Simulation summary

the gas-phase ligand exchange ZrF4 + SiH2Cl2 → ZrHF3 + SiHCl2F
functional: transition-state theory with Eckart tunneling on CCSD(T)//ωB97X-D3(BJ)
remark: not checked against measurements; its basis overbinds saddles with such heavy atoms, so the barrier is probably too low
log10 of the rate constant in cm³ molecule⁻¹ s⁻¹ (100 °C, high-pressure limit): -24.5
log10 of the rate constant in cm³ molecule⁻¹ s⁻¹ (200 °C, high-pressure limit): -22.4
log10 of the rate constant in cm³ molecule⁻¹ s⁻¹ (300 °C, high-pressure limit): -21.1
log10 of the rate constant in cm³ molecule⁻¹ s⁻¹ (400 °C, high-pressure limit): -20.1

Mg at the (21-31) twin boundary in hcp Ru, substituting for Ru, 3.21 solute atoms per nm²
functional: DFT (r2SCAN)
remark: the solute changed the boundary's structure
shortest Mg-Ru distance: 2.70 Å
Bader charge of the Mg solute: 1.59 e
expansion normal to the boundary, relative to the clean one: 0.14 Å

amorphous phase of In-Ga-Zn-O with 1:4:1 cation stoichiometry, Ga atom (bonded to 5 O; 3.66 Å from the defect) at interstitial H (charge +1; as a hydroxyl; nearest metals Ga at 2.4 Å, Ga at 2.4 Å, Ga at 2.7 Å, In at 3.1 Å and Ga at 3.1 Å)
functional: DFT (r2SCAN)
remark: not checked against measurements; a learned potential made the glass; without the cell's charged background, about 0.2 eV higher per unit of positive charge; with the core hole its sign may differ
initial-state Ga 1s binding-energy shift (relative to its element's mean in the defect-free film): 0.07 eV
initial-state Ga 1s binding-energy shift (relative to the same atom without the defect): 0.19 eV

silicon, Ni at an interstitial site neighboring a substitutional Se impurity (Niᵢ–Se(Si)), charge +1, spin 1/2, about Cs symmetry, nucleus: Si with 4 Si at 2.35 to 2.36 Å, 7.89 Å from the atom with the most spin, mean of 2 alike
functional: PBEsol on HSE06 geometries
remark: probably depends on the cell's size; the isotropic part lacks core polarization
isotropic ²⁹Si hyperfine coupling a: -9.53 MHz
axial ²⁹Si hyperfine coupling b (A∥ = a + 2b): -0.75 MHz

cubic yttrium oxide (Ia-3), substitutional Cl on the O site (Cl(O)), charge 0, spin 1/2, about C1 symmetry, nucleus: O with 4 Y at 2.22 to 2.30 Å, 4.24 Å from the atom with the most spin
functional: r²SCAN on HSE06 geometries
quadrupole coupling eQVzz/h of ¹⁷O: -0.72 MHz
net spin on the atom (in its Voronoi cell): 0.042 electrons

TiF₄⁻ formation from gaseous TiF₄(AsH₃) by electron-induced dipolar dissociation with loss of AsH₃⁺
functional: CCSD(T)//ωB97X-D3(BJ)
remark: not checked against measurements; some of this molecule's thresholds have a large triples correction
thermochemical threshold energy at 0 K: 8.18 eV

h-boron nitride, substitutional O on the N site neighboring substitutional Al on the B site (O(N)–Al(B)), at the measured lattice, charge 0, spin 1/2, about Cs symmetry, nucleus: O with 2 B at 1.43 Å and 1 Al at 1.88 Å, part of the defect, 3.26 Å from the atom with the most spin
functional: r²SCAN on HSE06 geometries
remark: in a test radical the isotropic part was over 25% off the all-electron value
isotropic ¹⁷O hyperfine coupling a: -59.2 MHz
axial ¹⁷O hyperfine coupling b (A∥ = a + 2b): -7.07 MHz

SiH2Cl2 adsorbed on Si-terminated MnP-type RhSi(011) (axes b < a < c) precovered with 4.4 CH2CHCH2 per nm², A = 1.58 nm²
functional: RPBE//rev-vdW-DF2
remark: the same calculation in rev-vdW-DF2 missed its lab check on clean surfaces; an adsorbed state may be short-lived
change in adsorption energy from the clean surface (positive if weaker): -0.05 eV

α-quartz SiO2(10-10) with 7.6 vicinal silanols per nm², after adsorbing 4.6 HF per nm², removal of one surface atom as H2O(g), cell area 1.31 nm²
functional: RPBE//r²SCAN+rVV10
remark: not checked against measurements; an upper bound
removal energy (at the easiest site found, with any ligands taken from the surface): 0.48 eV

surface reaction Al(CH₃)ClF_ads → Al(CH₃)Cl_ads + F_ads on RuAl(110), Al/Ru termination
functional: rev-vdW-DF2
remark: this method puts whole depositions too far uphill
reaction energy (each species adsorbed separately): 0.60 eV

amorphous In-Ga mixed oxide with a molar In-to-Ga ratio of 1:1, O atom (bonded to 2 In and 1 Ga; 3.71 Å from the defect) at interstitial H (charge -1; as a hydroxyl; nearest metals Ga at 2.6 Å, In at 2.6 Å, In at 2.6 Å, Ga at 3.1 Å and In at 3.2 Å)
functional: DFT (r2SCAN)
remark: such values missed their lab check; a learned potential made the glass; it may ionize in a larger cell; metals trap two of the electrons, and in HSE06 such forms are almost never as stable as charge +1; includes a lasting rearrangement of the glass
quadrupole coupling C_Q of ¹⁷O: 5.87 MHz
field-gradient asymmetry η: 0.17

alpha-alumina (R-3c), substitutional Ca on the Al site (Ca(Al)), charge +1, spin 1, about C1 symmetry, nucleus: Al with 6 O at 1.80 to 2.12 Å, 2.12 Å from the atom with the most spin
functional: PBEsol on HSE06 geometries
remark: the isotropic part lacks core polarization
isotropic ²⁷Al hyperfine coupling a: -7.35 MHz
axial ²⁷Al hyperfine coupling b (A∥ = a + 2b): 0.10 MHz

short-circuited Ru(0001)/Pca2_1-Hf₀.₅Zr₀.₅O₂(111)/Ru(0001) heterostructure, 6 cation planes thick, ordered alloy, hcp Ru strained to fit the film, abrupt single-domain model, polarization counted from cubic fluorite, with In in place of all the outermost cations and 1/2 O removed for each outermost cation at its top interface, polarized away from the top interface, planes counted from the interface that the polarization points away from
functional: r²SCAN+rVV10
remark: not checked against measurements
density of states at the Fermi level in cation plane 1: 0.069 per eV per cation
density of states at the Fermi level in cation plane 2: 0.0040 per eV per cation
density of states at the Fermi level in cation plane 3: 0.00022 per eV per cation
density of states at the Fermi level in cation plane 4: 0.00029 per eV per cation
density of states at the Fermi level in cation plane 5: 0.0054 per eV per cation
density of states at the Fermi level in cation plane 6: 0.11 per eV per cation

the product complex of the gas-phase ligand exchange SiH2ClCH3 + Al(CH3)3 → SiH2(CH3)2 + Al(CH3)2Cl, singlet
functional: ωB97X-D3(BJ)
Si-Cl distance (bond that the reaction breaks): 3.58 Å
Si-Cl Mayer bond order (bond that the reaction breaks): 0.02
Al-C distance (bond that the reaction breaks): 3.69 Å
Al-C Mayer bond order (bond that the reaction breaks): 0.00
Si-C distance (bond that the reaction forms): 1.86 Å
Si-C Mayer bond order (bond that the reaction forms): 1.14

hafnon (hafnium silicate), vacant O site neighboring substitutional F on the O site (Va(O)–F(O)), charge 0, spin 1/2, about Cs symmetry, nucleus: O with 1 Si at 1.63 Å and 2 Hf at 2.12 to 2.25 Å, 3.03 Å from the atom with the most spin, mean of 2 alike
functional: hybrid DFT (HSE06)
remark: this charge is never the stable one; the sign means little, as η is near 1
quadrupole coupling eQVzz/h of ¹⁷O: -2.89 MHz
field-gradient asymmetry η: 0.99

aluminum nitride, substitutional Ir on the Al site (Ir(Al)), defect charge -1, spin moment 3 μB, concentration 1·10²⁰ cm⁻³, neglecting scattering by free electrons and holes
functional: HSE06 (partly with r²SCAN force constants) + T-matrix and Boltzmann transport
remark: the same calculation in r2SCAN missed its lab check on dopants that give free carriers; the defect's scattering is probably a little low; leaves out scattering by the defect's spin or reorientation
mean phonon-defect scattering rate (2 THz): 910 ns⁻¹
mean phonon-defect scattering rate (3 THz): 38 ns⁻¹
mean phonon-defect scattering rate (4 THz): 30 ns⁻¹
mean phonon-defect scattering rate (6 THz): 63 ns⁻¹
mean phonon-defect scattering rate (8 THz): 110 ns⁻¹
mean phonon-defect scattering rate (12 THz): 120 ns⁻¹

reaction Pt(CH3)3(Cp)* → Pt(CH2)(CH3)2(Cp)* + H* on Si-terminated PtSi(011) (axes b < a < c) precovered with 5.7 Cl per nm², A = 1.58 nm²
functional: RPBE//rev-vdW-DF2
remark: the surface itself rearranges; the layer rearranges into a higher form than its reference, and a lower one may exist
energy of the transition state relative to the gas-phase reactant: 4.17 eV

amorphous Ga-Zn mixed oxide with a molar Ga-to-Zn ratio of 2:1, O atom (bonded to 2 Ga and 1 Zn; 3.60 Å from the defect) at an O vacancy (charge +2; the missing O was bonded to 3 Ga; nearest metals Ga at 2.5 Å, Ga at 3.3 Å, Zn at 3.3 Å, Zn at 3.4 Å and Ga at 3.5 Å)
functional: LAK on r²SCAN geometries
remark: such values missed their lab check; a learned potential made the glass; includes a lasting rearrangement of the glass
quadrupole coupling C_Q of ¹⁷O: 4.07 MHz

In substituting for As near the interface between HfO₂ and In-terminated InAs(001), 1.1 Å into the InAs from interface 2, the lower cation-terminated (001) face of InAs against HfO2, at a site bonded to 4 In
functional: hybrid DFT (HSE06)
remark: one site in one model; its depth differs with its charge
net spin moment (charge state +1): 1 μB
length of the In atom's shortest bond, to In (charge state +1): 2.778 Å
intrinsic atomic orbital (IAO) charge of the In atom (charge state +1): -0.02 e
largest Hirshfeld spin of one atom, on In (charge state +1): 0.26 μB

clean Cu₂O(111), O atom (bonded to C; accepting an H bond from O) of intact adsorbed hexafluoroacetylacetone (enol), surface concentration Γ = 0.81 nm⁻²
functional: HSE06 ΔSCF on r²SCAN+rVV10 geometries
remark: its lab check passed, but had no case like this; another termination may be more stable; the surface is metastable, as it has a lower form; includes a rearrangement of the slab; at best metastable, as a reacted form is lower; less sure, as electrons probably drifted into a level that the hole pulls down
core-level O 1s binding energy (from the vacuum level of the adsorbate-free surface, calibrated to one measured line): 536.25 eV
core-level O 1s binding-energy shift (relative to the substrate's own line): 0.58 eV

As vacancy near the interface of In₀.₅Ga₀.₅As strained in-plane to the InP(001) lattice, 6.6 Å into In₀.₅Ga₀.₅As from interface 1, local environment 2 Ga + 2 In
functional: DFT (r2SCAN)
remark: one site in one model; shallow levels aren't counted
stable charge across the gap of In0.5Ga0.5As: 1 e

bare W(110) following bromine adsorption, 14.2 × 10¹⁴ cm⁻² Br added, removal of one surface atom as WBr4(g), cell area 0.85 nm²
functional: r²SCAN+rVV10
remark: not checked against measurements; a rebuilt layer, which a real surface needn't reach; an upper bound
removal energy (at the easiest site found, with any ligands taken from the surface): 0.08 eV

dissociation step Zn(C5H7O2)* → Zn* + C5H7O2* (C5H7O2 = acetylacetonate) on Pt(111), acac: acetylacetonate
functional: optB88-vdW//rev-vdW-DF2
remark: the same calculation in rev-vdW-DF2 missed its lab check
activation barrier from the adsorbed reactant: 1.06 eV

Si₀.₅Ge₀.₅(100)-(2 × 1) with singly H-capped dimer atoms and 6.5 × 10¹⁴ cm⁻² of added O, recoil ejection of SiH from the surface, single 19.42 eV recoil event, entire SiH fragment knocked perpendicularly away from the surface, initially held by 3 Si–O bonds with its Si atom 1.21 Å lower than the highest atom, lateral cell area 1.22 nm², 0 K
functional: r²SCAN molecular dynamics
angle of its flight from the normal (as the SiHO comes clear): 42 degrees
kinetic energy of its lateral motion (as the SiHO comes clear): 0.75 eV
kinetic energy of its rotation and vibration (as the SiHO comes clear): 2.20 eV
kinetic energy of the slab (as the SiHO comes clear): 4.13 eV
largest displacement in the slab (as the SiHO comes clear): 2.84 Å